ZrVSi2 (space group Pmc21); PET-OMAD-S (machine-learned potential); softest optical mode frequency at q = 0 (negative if unstable): 142.2 cm-1
Ru3Cu (space group #25); DFT-PBEsol; softest optical mode frequency at q = 0 (negative if unstable): 129.8 cm-1